DFT results

* NaSbB6O12 (P-3): r²SCAN+rVV10 calculated density 2.64 g/cm3, ΔE vs. competing phases 54 meV atom⁻¹, cohesive energy 6.15 eV atom⁻¹